First-principles data

Cs2IrF2Br4 (C2/m, no. 12) by HSE06 → calculated gap between filled and empty levels 1.699 eV, largest spin moment on one atom 0.603 μB
NaLiZnO2 (C2/m), (100) surface, 15.8 Å film by SCAN+rVV10 → electron affinity 2.0 eV
MgLaCu2Si2 (C2/m, no. 12) by PBEsol (remark: doubtful: it relaxed to a cell whose proportions differ from the given one's by over 8%) → density of states within about 0.4 eV of the Fermi level 0.357 states/eV per atom
Pt5PdNi6 (Immm, no. 71) by r2SCAN+rVV10 (remark: doubtful: it includes the strain energy of another functional's geometry) → formation energy -0.1 eV per atom
MoRu2Ni (Imm2), (100) surface, 6.8 Å film by HSE06 (remark: doubtful: it includes the strain energy of another functional's geometry) → surface energy 2.9 J/m²
WMo2Al8 (C2/m), Hg substituting for Al (next to 8 Al, 3 Mo and 1 W), 1 in 24 by HSE06 → density of states within about 0.4 eV of the Fermi level 0.191 states/eV per atom
SrCa4Bi2O2 (Pmm2, no. 25) by SevenNet-0 (machine-learned potential) → volume 26 Å³ per atom
KTlHgSnTe4 (I222, no. 23) by r2SCAN → volume 34 Å³ per atom
InGaAl2N4 (I-42m), neutral Ga-on-N antisite, 40-atom cell, from the pure elements by LDA (remark: doubtful: it includes the strain energy of another functional's geometry) → formation energy 7.0 eV
IrPt2Ni3Al6 (P4mm, no. 99), neutral Ir-on-Ni antisite defect (next to 8 Al), pure-element reservoirs, 48-atom supercell by rev-vdW-DF2 (remark: doubtful: it includes the strain energy of another functional's geometry) → formation energy -0.5 eV
MgTl2Cl4 (C2/m, no. 12), (110) surface plane, 10.8 Å thick film by SCAN (remark: doubtful: it includes the strain energy of another functional's geometry) → surface energy 0.2 J/m²
CdHg2S3 (Imm2, no. 44) by PBEsol → shear modulus (Hill average) 16.29 GPa, Young's modulus (Hill average) 44.85 GPa, Poisson's ratio (Hill average) 0.377, longitudinal speed of sound in a polycrystal 3.502 km/s, transverse speed of sound in a polycrystal 1.558 km/s, elastic Debye temperature 178.6 K
Fr2AsOF5 (I4mm, no. 107) by HSE06 → calculated smallest direct gap 5.265 eV, hole mass (harmonic mean over directions) 2.853 m_e
alpha-CuP2O4H4 by r2SCAN+D3(BJ) → largest spin moment on one atom 0.729 μB
ReOCl4 (I4, no. 79) by BEEF-vdW → largest spin moment on one atom 0.693 μB
Cs3CdCl5 (I4/mcm, no. 140), Li on the Cd site, 1 out of 4 by r2SCAN+D3(BJ)-ATM → net spin moment of the cell 1 μB, largest spin moment on one atom 0.145 μB
ordered Hg0.4Zn0.6Te (I-4m2, no. 119), (100) surface plane, 4.4 Å thick film by r2SCAN → ionization potential 5.1 eV
layered LiMoO2 (R-3m, no. 166), (10-10) surface plane, 4.0 Å thick film by PBEsol+DMFT → calculated band gap 0.0 eV
MgYAl4, (100) slab, thickness ≈ 9 Å, indexed as {11-20} in the underlying hexagonal cell, Ag substituted for the outermost Mg by r2SCAN → work function 4.0 eV
Au6ZnGa (C2/m), neutral Au vacancy (next to 12 Au), 32-atom cell, from the pure elements by HSE06 (remark: doubtful: it includes the strain energy of another functional's geometry) → formation energy 0.3 eV
HfCoSi (Pnma, no. 62), (001) surface plane, 14.0 Å thick film by LDA → work function 3.9 eV
YSc4N5 (R-3m, no. 166) by r2SCAN → lattice constant a 3.246 Å, lattice constant c 39.76 Å
MgHfAs2 (R-3m, no. 166), (11-20) surface plane, 11.4 Å thick film by HISS+SOC → calculated smallest direct gap 0.562 eV
ScAuAg (I4mm), (110) surface, 12.4 Å film by r2SCAN+SOC → density of states within about 0.2 eV of the Fermi level 0.520 states/eV per atom